Within r2SCAN, Ge3SiO8 [Cmmm] is found to have a calculated band gap of 3.21 eV.